Calculated properties

Crystal, Space group, System, Functional, Volume per atom [Å³ per atom]
ordered InP₀.₅As₀.₅, #166, -, GFN1-xTB (tight binding), 19.6
Sr₃HfTiO₇, #107, -1.2% uniaxial strain along [100], DFT (PBEsol), 13.6
ordered Na₀.₅Li₀.₅O₄Cl, #38, -2.4% biaxial strain in the (100) plane, DFT (PBE), 13.2
ordered Pb₂ZnSe₀.₅Te₂.₅, #6, +0.5% uniaxial strain along [100], PET-OMat-S (machine-learned potential), 34.5
ordered Ta₀.₅Nb₀.₅MoP₂, #38, -1.5% biaxial strain in the (001) plane, r2SCAN meta-GGA, 14.9
ordered Hf₀.₂₅Zr₀.₇₅O₂, #38, -, MACE-MPA-0 (machine-learned potential), 11.7
SnGe6Pb, Pm, -1% biaxial strain in the (100) plane, DFT (PBE), 27.3
SrSbP, #129, -, PET-MAD-S 1.6 (machine-learned potential), 28.9
K₂LiOs₂O₆, #148, -, DFT (PBE), 14.2
SiSn, I-4m2, -, DFT (PBE), 22.4
Li₂ErIn, #225, -, MACE-MPA-0 (machine-learned potential), 19.7
YSc2In2N5, R3m, +0.75% uniaxial strain along [11-20], DFT (PBEsol), 12.4
Rh5CoAl6, Cmmm, -, DFT (PBE), 13.2
Ag₃Al₄, #38, -, DFT (PBEsol), 16.6
TaMo3S5Te3, Pm, +2.4% uniaxial strain along [100], PBE+D3(BJ), 20.3
BiSb₃Se₄Te₂, #6, +1.5% biaxial strain in the (001) plane, MACE-MPA-0+D3(BJ) (machine-learned potential), 28.8